Calculated properties

Q: What does LC-ωPBE-D3(BJ)/SMD//B3LYP-D4 give for H₃PO₄-facilitated water attack on cluster-modeled SiO₂ (Si(OSiH₃)₂F-OSiH₃) with Si-O bond rupture in an aqueous medium (3 added explicit waters, c(etchant) = 1 mol/L, along the associative path) (remark: this method missed its lab check)?
A: The Gibbs free energy of the reactant complex relative to the separated reactants at 25 °C is 28.9 kJ mol⁻¹, the Gibbs free energy change at 25 °C from the separated reactants to transition state 1 (Si-O bond-forming step) is 61.4 kJ mol⁻¹, the relative Gibbs energy of intermediate 1 (adduct, 25 °C, separated reactants = 0) is 46.7 kJ mol⁻¹, the ΔG(IM2) relative to isolated reactants (adduct, T = 25 °C) is 57.9 kJ mol⁻¹, the ΔG(separated reactants → adduct IM3) at 25 °C is 59.7 kJ mol⁻¹ and the relative free energy of the product complex (PC) at 25 °C, with the sum of the isolated reactants set to zero is 41.1 kJ mol⁻¹.

Q: What does rev-vdW-DF2 give for the band of the skeletal bend at CH bonded to two C (mixed with the C-C stretch of CH bonded to two C; skeletal bend at C bonded to two C and Si; the highest in wavenumber of 3 such; one mode per cell) at the reacting site after the step O-H* + SiPh(OMe)3 → O-SiPh(OMe)2* + MeOH on OH-terminated amorphous SiO₂ (4.1 OH nm⁻²) (slab model with a cell area of 1.5 nm²) (remark: not checked against measurements; one small patch, and a learned potential made the glass; the product may have lower forms)?
A: The infrared intensity per cell for polarization perpendicular to the surface is 14 km/mol.

Task: estimate the PBEsol on rescaled r2SCAN geometries result for a freestanding NW (wire axis ∥ [101̄0], D = 0.55 nm) of Os (P6₃/mmc, #194) (8 atoms/cell) (remark: functionals differ widely on its moments; its moments gain little, and may vanish with more k-points).
Answer: density of states at the Fermi level 1.00 states/(eV atom)

Q: What does DD-r2SCAN give for the Coᵢ defect in alpha-Al₂O₃ (spin state with total moment 2 μB for defect charge +3 and 3 μB for defect charge +2, metastable form of the defect at charge +3) (remark: a lower electronic state was found)?
A: The (3+/2+) thermodynamic transition level above the valence band edge is 1.57 eV and the (3+/2+) thermodynamic transition level below the conduction band edge is 8.58 eV.

Q: What does optB88-vdW//rev-vdW-DF2 give for the reaction Ru(hfac)2(CO)2* + H* → Ru(hfac)(CO)2* + Hhfac* on Ru(0001) (Hhfac: hexafluoroacetylacetone (enol), hfac: hexafluoroacetylacetonate) (remark: this method puts whole depositions too far uphill)?
A: The reaction energy for separately adsorbed reactants and products is -0.97 eV.

Q: What does r2SCAN-D4//ωB97X-D3(BJ) give for the gas-phase ion-pair formation e⁻ + C3F6 → C2F3⁻ + CF3⁺ + e⁻ (parent molecule: hexafluoropropene) (remark: not checked against measurements)?
A: The 0 K thermochemical threshold energy is 11.39 eV.

Q: What does RPBE + Boltzmann transport give for intermetallic NbAu₂ (P6/mmm, #191) (remark: the same calculation in r2SCAN missed its lab check; the lattice has imaginary phonons at 295 K in one or more functionals)?
A: The phonon-limited electrical resistivity along a at 673 K is 73.3 micro-ohm cm, the phonon-limited electrical resistivity along c at 673 K is 37.7 micro-ohm cm and the average electrical resistivity over crystal directions at 673 K, phonon scattering only is 55.8 micro-ohm cm.

Q: What does harmonic transition-state theory on rev-vdW-DF2 give for the surface step CH₃C(O)CHO* + O* → CH₃C(O)CO* + OH* on the (111) face of copper (remark: this method missed its lab check on barriers)?
A: The log10 of the forward rate constant in s⁻¹ at 200 °C, per site at unit coverages is 3.5, the log10 of the forward rate constant in s⁻¹ at 300 °C, per site at unit coverages is 5.4, the log10 of the forward rate constant in s⁻¹ at 400 °C, per site at unit coverages is 6.7 and the log10 of the site-normalized backward rate constant in s⁻¹ at unit coverages, 300 °C is 3.6.